Calculated properties

| crystal | case | method | remark | result |
|---|---|---|---|---|
| a-In–Ga–Zn–O with cation ratio In:Ga:Zn = 5:1:6 | H atom (neighbours Ga at 1.62 Å (which has 3 O), In at 2.13 Å (3 O); nearest O at 2.74 and 2.82 Å) at an O vacancy holding one H (charge 0; as H on metal; the missing O was bonded to 1 In, 1 Ga and 1 Zn; nearest metals Ga at 2.0 Å, In at 2.1 Å, Zn at 2.5 Å, Zn at 3.3 Å and Zn at 3.7 Å) | HSE06 on r2SCAN geometries | a learned potential made the glass; it may ionize in a larger cell; this form is never the stable one in HSE06 | net s spin on the atom (in its PAW sphere) 0.023 electrons |
| amorphous InGaZnO4 of low density (5.53 g/cm³) | H atom (neighbours Zn at 1.61 Å (which has 3 O), In at 2.13 Å (4 O); nearest O at 2.50 and 2.81 Å) at an O vacancy with one H 2.6 Å away (charge 0; as H on metal; the missing O was bonded to 1 Ga and 3 Zn; the metals nearest to the vacant site are Ga at 2.0 Å, Zn at 2.3 Å, Zn at 2.6 Å, Zn at 2.8 Å and Zn at 3.3 Å) | r²SCAN | a learned potential made the glass; the structure isn't a minimum in HSE06; it may ionize in a larger cell; this form is never the stable one in HSE06 | net s spin on the atom (in its PAW sphere) 0.006 electrons |
| a-In–Ga–Zn–O with cation ratio In:Ga:Zn = 1:1:2 | Zn atom (neighbours O at 1.93, 1.96, 2.01 and 2.01 Å; nearest metal Zn at 2.68 Å; 3.13 Å from the defect) at an O vacancy holding one H (charge 0; as H on metal; the missing O was bonded to 1 In and 2 Zn; nearest metals Zn at 1.7 Å, Zn at 2.0 Å, In at 2.3 Å, Zn at 3.0 Å and Zn at 3.1 Å) | HSE06 on r2SCAN geometries | a learned potential made the glass; this form is never the stable one in HSE06 | net s spin on the atom (in its PAW sphere) 0.001 electrons; net p spin on the atom (in its PAW sphere) 0.001 electrons; net d spin on the atom (in its PAW sphere) 0.001 electrons |
| amorphous In-Ga-Zn oxide (In:Ga:Zn = 1:1:4) | O atom (neighbours Ga at 1.86 Å (which has 4 O), Ga at 1.87 Å (3 O), Zn at 2.00 Å (4 O); 3.33 Å from the defect) at an O vacancy holding one H (charge 0; as H on metal; the missing O was bonded to 1 Ga and 2 Zn; nearest metals Zn at 1.7 Å, Ga at 1.8 Å, Zn at 2.1 Å, Zn at 3.1 Å and Zn at 3.2 Å) | HSE06 on r2SCAN geometries | a learned potential made the glass; it may ionize in a larger cell; this form is never the stable one in HSE06 | net s spin on the atom (in its PAW sphere) 0.007 electrons; net p spin on the atom (in its PAW sphere) 0.059 electrons |
| non-crystalline In-Ga oxide of metal composition In:Ga = 1:2 | Ga atom (neighbours O at 1.85, 1.91, 1.99 and 2.07 Å; nearest metal Ga at 2.63 Å; 1.87 Å from the defect) with the most spin in its sphere at an O vacancy holding one H (charge 0; as H on metal; the missing O was bonded to 3 Ga; nearest metals Ga at 1.6 Å, Ga at 1.9 Å, Ga at 2.3 Å, In at 3.3 Å and In at 3.7 Å) | r²SCAN | a learned potential made the glass; it may ionize in a larger cell; this form is never the stable one in HSE06 | net s spin on the atom (in its PAW sphere) 0.091 electrons; net p spin on the atom (in its PAW sphere) 0.078 electrons; net d spin on the atom (in its PAW sphere) 0.012 electrons |